HSE06 gives ordered PbHf0.5Zr0.5O3 (P4/mmm, no. 123) (at the lattice parameters of Pb2HfTiO6) a theoretical band gap of 3.44 eV. HSE06 gives InFeO4 (P2_1/c, no. 14) a largest local magnetic moment (spin contribution) of 2.945 Bohr magnetons. HSE06 gives ordered W0.75Mo0.25Se0.5Te1.5 (P3m1, no. 156) (remark: doubtful: it includes the strain energy of another functional's geometry) a ΔHf of -0.27 eV atom⁻¹. r²SCAN gives Al2Ga2S5Se (C2) (-1.5% biaxial strain in the (001) plane) a harmonic average of the effective mass of holes over crystal directions of 0.638 m₀, an elastic strain energy of 5.730 meV/atom and an average in-plane stress (tensile positive) of -3.368 GPa.